DFT results

r2SCAN run on BiTa7O19 (space group P6322) finished: formation energy per atom = -2.94 eV atom⁻¹